Computed values

Q: What does DFT-r2SCAN give for Rh (Fm-3m) (stretched equally in all directions within (111), thickness unconstrained) (remark: run without spin, though a magnetic state lies lower at the highest stress; past the first instability in r2SCAN)?
A: The length of the most stretched Rh–Rh bond at 10% biaxial strain is 2.956 Å, the length of the most stretched Rh–Rh bond at 12% biaxial strain is 3.010 Å, the length of the most stretched Rh–Rh bond at 14% biaxial strain is 3.063 Å and the length of the most stretched Rh–Rh bond at 16% biaxial strain is 3.117 Å.

Task: estimate the rev-vdW-DF2 result for N2H4 adsorbed on Ru(0001) bearing a monolayer H overlayer in fcc hollows (molecularly adsorbed at 0.99 per nm²) (remark: not checked against measurements).
Answer: adsorption energy (negative if bound) -0.59 eV

Q: What does transition-state theory on optB88-vdW//r2SCAN+rVV10 (no better than guessing on published processes) give for the initial uptake of bis(ethylcyclopentadienyl)ruthenium after the inhibitor 1,2,4-triazole (100 Pa; a layer with a one-molecule gap in each cell wherever it stays) on bare Ru(0001) versus methylated amorphous SiO2 (SiOCH model) with 2.8 Si-CH3 per nm² and 1.4 OH per nm² (at 10 Pa precursor) (remark: r2SCAN+rVV10 missed its lab check on sticking probabilities; first steps on ideal surfaces, not a film's selectivity; one patch of a glass that a learned potential made; the limits are for a further step that takes 1 s or no time; the slab may have a lower form; this approach missed its lab check on selectivity; uptake on Ru(0001) may be too high; uptake on SiOCH may be too high)?
A: The lower limit of log10 r_uptake(Ru(0001)) − log10 r_uptake(SiOCH) at 150 °C is 14.4 and the upper limit of log10 of the uptake rate on Ru(0001) over that on SiOCH at 150 °C is 18.1.

Q: What does DFT (LDA) give for wurtzite GaN doped with 37.5% Sc on the cation sites (relaxed lattice parameters and positions (zero stress), one Ga30Sc18N48 SQS, no configurational averaging) (remark: not checked against measurements)?
A: The squared thickness-mode coupling factor k_t² is 12.6 %.

Q: What does scalar-relativistic LDA give for the Sc–Kr pair (neutral atoms, isolated) (lowest potential curve found, separated-atom asymptote set to zero) (remark: not checked against measurements)?
A: The interaction potential at an internuclear distance of 1.2 Å is 60.87 eV, the interaction potential at an internuclear distance of 1.3 Å is 41.63 eV, the interaction potential at an internuclear distance of 1.4 Å is 28.65 eV, the interaction potential at an internuclear distance of 1.5 Å is 19.70 eV, the interaction potential at an internuclear distance of 1.6 Å is 13.46 eV and the interaction potential at an internuclear distance of 1.8 Å is 6.127 eV.

Q: What does r2SCAN on r2SCAN+rVV10 geometries give for a surface O atom (bonded to Si, and to Al of the adsorbate; 0.4 Å below the adsorbate-free surface's top heavy atom) beside the adsorbed product of the step Al-O-H* + HfCl4 → Al-O-HfCl3* + HCl (earlier: AlMe3 monomer binds at O-H and loses Me as CH4, then H2O replaces the grafted group's Me with OH, releasing CH4 (twice)) on SiO2(101) (α-cristobalite, single SiOH: 4.9 nm⁻²) (surface coverage 0.61 nm⁻²) (remark: the product may have lower forms)?
A: The net Bader charge of the oxygen atom in the ground state is -1.62 e and the final-state partial charge on O from Bader analysis, including the charge of the core hole is -0.88 e.

Q: What does transition-state theory on r2SCAN+rVV10 with RPBE's prefactor give for an isolated Cu adatom at the A-type step (square microfacet) of Co(0001) (remark: this method missed its lab check on barriers; only a scale, as the barrier is under 3 kT)?
A: The terrace hopping rate per path at 25 °C is 8.3e+10 s⁻¹, the terrace hopping rate per path at 100 °C is 1.5e+11 s⁻¹, the terrace hopping rate per path at 250 °C is 3e+11 s⁻¹ and the terrace hopping rate per path at 400 °C is 4.3e+11 s⁻¹.

Task: estimate the B2GP-PLYP-D3(BJ)//ωB97X-D3(BJ) result for the gas-phase dissociative ionization e⁻ + SiMe2(SiMe3) → SiMe2⁺ + SiMe3 + 2 e⁻ (remark: not checked against measurements).
Answer: thermochemical threshold at 0 K 10.05 eV

Task: estimate the transition-state theory on r2SCAN+rVV10 result for the reaction Si-O + NH3 → Si-NH2 + H-O of one molecule with one Si-O bond in a-SiOCN (11 at.% H, Si40O40N18C10H14 supercell) (one representative bond, r = 1.63 Å, attacked atom Si (neighbors O ×1, N ×2, C ×1), leaving atom O (neighbors Si ×2, bond angle 114°)) (remark: not checked against measurements; the glass is a bond-switching model; no tunnelling or back reaction).
Answer: log10 of the pre-exponential factor in s⁻¹ at 25 °C, including the zero-point contribution 13.1, log10 of the rate constant in s⁻¹ from the pre-reaction complex at 400 °C -9.3, decadic logarithm of the rate in s⁻¹, normalised per bond, with the dissolved molecules in equilibrium with 1 bar of gas at 400 °C -11.4, log10 of the pre-exponential factor in s⁻¹ at 400 °C, including the zero-point contribution 12.2, log10 of the rate constant in s⁻¹ from the pre-reaction complex at 900 °C -0.5 and decadic logarithm of the rate in s⁻¹, normalised per bond, with the dissolved molecules in equilibrium with 1 bar of gas at 900 °C -4.4

Q: What does PBEsol ΔSCF on r2SCAN+rVV10 geometries give for a C atom (bonded to 3 H and Si; one of 3 alike) of intact adsorbed SiMe3(OMe) on Ir(111) with one fcc-bound O atom per four top-layer Ir atoms (2×2 periodicity) (surface coverage 0.98 nm⁻²) (remark: its lab check passed, but had no case like this; a bond of the surface opens; the hole is probably overscreened in this small cell)?
A: The binding energy of the C 1s photoemission line (zero at the Fermi level, calibrated using one measured line) is 284.41 eV.

Q: What does harmonic transition-state theory on RPBE//rev-vdW-DF2 give for dissociation of adsorbed CH2NH into CHNH* and H* on Si-terminated Mo3Si(110)?
A: The log10 of the forward rate constant in s⁻¹ at 200 °C is 5.3, the log10 of the forward rate constant in s⁻¹ at 300 °C is 6.7, the log10 of the forward rate constant in s⁻¹ at 400 °C is 7.7, the log10 kb (s⁻¹ per site, unit coverages) at 300 °C is 11.0 and the base-10 logarithm of the reactive sticking coefficient at 300 °C is -3.6.

Task: estimate the RPBE ΔSCF on r2SCAN+rVV10 geometries result for a surface Mo atom (bonded to H, 2 O and 10 Mo, and to As of the adsorbate; 1.0 Å below the adsorbate-free surface's top heavy atom) beside reacted AsH3 (split into AsH (on Mo) and 2 × H (on Mo)) on Mo(110)-(2×1) with 0.5 ML of O in threefold hollow sites (surface coverage 0.89 nm⁻²) (remark: its lab check passed, but had no case like this; other products may be lower).
Answer: binding energy of the Mo 3d5/2 photoemission line (zero at the Fermi level, calibrated using one measured line) 228.31 eV and Mo 3d5/2 BE shift from the substrate signal 0.41 eV

Q: What does HSE06-D3(BJ)//r2SCAN+rVV10 give for the etch step (*Si)(*SiH)2SiH + HF(g) → (*Si)(*SiH)SiHF + *SiH2 (HF breaking the Si-Si chain bond) on Si(110) with a single hydrogen atom chemisorbed on each first-layer silicon atom (1.25 nm² surface cell) (remark: r2SCAN+rVV10 missed its lab check on barriers)?
A: The activation energy from the adsorbed state is 2.08 eV, the energy of the transition state with respect to the infinitely separated reactants is 1.94 eV and the reverse activation barrier is 2.01 eV.

Q: What does DFT-r2SCAN give for Au diffusion by exchange with a vacancy in NiAl (Pm-3m) (substituting for Al, as a complex with a vacant Al site) (remark: this method missed its lab check)?
A: The Q at fixed vacancy concentration is 2.31 eV.

Q: What does DFT-r2SCAN give for SrNiSi3 (I4mm) (r2SCAN structure)?
A: The resistivity–mean free path product for transport along a, constant-λ approximation is 13.2 ×10⁻¹⁶ Ω m², the resistivity–mean free path product for transport along c, constant-λ approximation is 22.3 ×10⁻¹⁶ Ω m² and the ρ×λ figure of merit (constant mean free path, from the isotropic average of the conductivity tensor) is 15.3 ×10⁻¹⁶ Ω m².

Task: estimate the ωB97X-D3(BJ) result for the gas-phase insertion reaction of SiF2 with TiCl4 giving Ti(SiClF2)Cl3.
Answer: Hirshfeld charge of the titanium atom in the product 0.36 e and Hirshfeld charge of the silicon atom in the product 0.36 e

Q: What does PBEsol (partly with r2SCAN force constants) + T-matrix and Boltzmann transport give for Sn substituting for Al (Sn_Al) in B3 AlP (defect charge +1, concentration 1e20 cm⁻³, carrier-phonon scattering not included) (remark: the same calculation in r2SCAN missed its lab check on dopants that give free carriers; the defect's scattering is probably a little low)?
A: The 200 K lattice thermal conductivity is 55.4 W/(m·K), the 400 K lattice thermal conductivity is 30.5 W/(m·K) and the 600 K lattice thermal conductivity is 21.2 W/(m·K).

Task: estimate the ωB97M-V//r2SCAN+rVV10 result for the reaction NH3(g) + H* → NH2* + H2(g) (exchange with a surface group; the molecule's H atom bonds to the surface group's H atom, and the rest of the molecule stays on the surface) at a surface Al atom on AlN (11-20) surface, otherwise clean (1.07 nm² surface cell) (remark: not checked against measurements; a higher saddle may lie on the way; the barrier may be largely the molecule's release from another site).
Answer: activation energy from the adsorbed state 1.89 eV, ETS − E(separated reactants) -0.23 eV and barrier for the back reaction of the adsorbed products 0.74 eV

Q: What does ωB97M-V without VV10//ωB97X-D3(BJ) give for gaseous TaF4Cl (name: chlorotetrafluorotantalum) (remark: not checked against measurements)?
A: The mean static electronic polarisability is 8.00 Å^3.

Q: What does r2SCAN ΔSCF on r2SCAN+rVV10 geometries give for an O atom (in ClOS; bonded to S, and to Hf of the surface) of reacted SOCl2 (split into ClOS (on Hf and O) and Cl (on Hf)) on hydroxylated monoclinic HfO2 (-111) facet with 2.3 terminal OH and 2.3 μ-OH groups per nm² (surface coverage 0.76 nm⁻²) (remark: not checked against measurements; other products may be lower)?
A: The ΔBE(O 1s) vs. O bonded to S in SOCl2(g) is -1.27 eV, the O 1s XPS shift due to initial-state effects, relative to S-bound O in SOCl2 vapor is 0.12 eV and the O 1s core-level shift minus its initial-state part, relative to O bonded to S in gas-phase SOCl2 is -1.39 eV.

Q: What does PBE0-D3(BJ) give for the gas-phase reaction TaCl3(NMe2)2 → TaCl3(NMe2) + NMe2 (remark: not checked against measurements)?
A: The reaction enthalpy for bond cleavage at 298 K is 286.0 kJ/mol and the reaction entropy at 298 K and 1 bar is 198 J/(mol K).

Task: estimate the B2GP-PLYP-D3(BJ)//ωB97X-D3(BJ) result for the gas-phase dissociative electron attachment e⁻ + TaCl3(OtBu) → TaCl2(OtBu)⁻ + Cl (remark: not checked against measurements).
Answer: thermochemical threshold at 0 K 3.59 eV

Q: What does DFT-r2SCAN give for tetragonal (P42/nmc) HfO2 with In on 6.25% of the cation sites and compensating vacancies on 1.56% of the O sites (clamped to the polar phase's (111) plane at +2% biaxial strain, in its own lowest orientation, one quasi-random Hf30In2O63 cell) (remark: not checked against measurements; the tetragonal cell is distorted, and is tetragonal only on average)?
A: The ⟨ε∞⟩ is 4.63.

Q: What does DFT-r2SCAN give for a Ga atom (bonded to 4 O; 3.82 Å from the defect) at interstitial H (charge -1; as a hydroxyl; nearest metals Ga at 2.4 Å, Zn at 2.4 Å, Ga at 2.7 Å, Ga at 2.9 Å and Ga at 2.9 Å) in amorphous ternary oxide containing gallium and zinc in a mole ratio of 2 to 1 (remark: not checked against measurements; a learned potential made the glass; metals trap two of the electrons, and in HSE06 such forms are almost never as stable as charge +1; includes a lasting rearrangement of the glass; without the cell's charged background, about 0.2 eV higher per unit of positive charge; with the core hole its sign may differ)?
A: The initial-state Ga 1s binding energy relative to the average for gallium in the defect-free film is -0.41 eV and the initial-state contribution to the Ga 1s binding energy shift, referenced to the same atom with no defect present is -0.15 eV.

Q: What does ωB97M-V/SMD//B3LYP-D4 give for Si–O bond cleavage in Si(CH3)3-OSi(OH)3 (silylated oxide or low-k film cluster model) by OH⁻ in aqueous solution (associative pathway, 3 additional explicit waters, etchant concentration 1 mol/L) (remark: this method missed its lab check)?
A: The ΔE_elec of the reactant complex vs. separated reactants is -89.5 kJ/mol, the electronic energy of the first saddle point (Si–O bond formation) measured from the separated reactants is -3.6 kJ/mol, the electronic energy of the intermediate adduct with respect to the isolated reactants is -16.9 kJ/mol, the relative electronic energy of TS2 (Si-O scission, separated reactants as zero) is -14.6 kJ/mol and the electronic energy ΔE of the product complex referenced to the free reactants is -74.5 kJ/mol.

Q: What does DFT-HSE06 give for a Zn-on-Ga antisite (Zn_Ga) in InGaZnO4 (P2/m) (cation-ordered phase, lowest-total-energy configuration at each defect charge) (remark: the supercell may bias an open shell's anisotropy; not checked against measurements)?
A: The lowest eigenvalue of the elastic dipole tensor in charge state 0 (positive for lattice expansion) is 2.8 eV, the intermediate eigenvalue of the elastic dipole tensor in charge state 0 (positive for lattice expansion) is 4.2 eV and the largest eigenvalue of the defect force-dipole tensor at charge 0 (positive when the defect expands the lattice) is 5.6 eV.

Q: What does optB88-vdW//rev-vdW-DF2 give for the reaction HCO* → CO* + H* on Si-terminated PtSi(011) (axes b < a < c) (remark: the same calculation in rev-vdW-DF2 missed its lab check)?
A: The activation energy from the adsorbed reactant is 0.72 eV.

Q: What does ωB97M-V without VV10//ωB97X-D3(BJ) give for gaseous GaF(OH)2 (name: fluorodihydroxogallium)?
A: The μ is 0.63 D.

Q: What does ωB97M-V//ωB97X-D3(BJ) give for gaseous Zn(OSiH3) (name: (siloxo)zinc) (remark: the ion is at best metastable)?
A: The positive-ion energy change on relaxing from the neutral's geometry is -0.25 eV.

Q: What does ωB97M-V//ωB97X-D3(BJ) give for gaseous CuCp(NH3) (name: ammine(cyclopentadienyl)copper) (remark: more diffuse functions might bind the anion more)?
A: The Cu 4s weight in the excess-electron MO of the relaxed anion is 19 %, the H 1s weight in the excess-electron MO of the relaxed anion is 10 %, the N 2s weight in the excess-electron MO of the relaxed anion is 7 %, the added-electron orbital character not attributable to occupied free-atom shells (geometry-optimized anion) is 62 % and the r.m.s. radius of the attached electron's orbital in the geometry-optimised anion is 4.1 Å.

Task: estimate the r2SCAN+rVV10 result for the reaction O-H* + SiMe3(NMe2) → O-SiMe3* + HNMe2 (first ligand exchange) on hydroxylated (0001) slab of hexagonal La2O3 bearing 10.0 OH per square nanometer of surface (1.20 nm² surface cell).
Answer: TS distance between the H and N atoms that become bonded 1.60 Å, TS distance between the Si and O atoms that become bonded 1.77 Å, TS bond length of the O–H bond that is cleaved 1.03 Å, TS bond length of the Si–N bond that is cleaved 2.09 Å and lower bound on the imaginary frequency of the transition state 74 cm-1

Task: estimate the DFT-PBEsol result for Zr3Cu4Si4 (Immm) (r2SCAN-optimized geometry with lattice parameters a < b < c).
Answer: Sharvin conductance per unit area through the (001) plane 0.397 ×10¹⁵ S/m², Sharvin conductance per unit area through the (100) plane 0.355 ×10¹⁵ S/m², Sharvin conductance per unit area through the (010) plane 0.492 ×10¹⁵ S/m², Sharvin conductance per unit area through the (110) plane 0.395 ×10¹⁵ S/m², Sharvin conductance per unit area through the (101) plane 0.354 ×10¹⁵ S/m² and Sharvin conductance per unit area through the (011) plane 0.469 ×10¹⁵ S/m²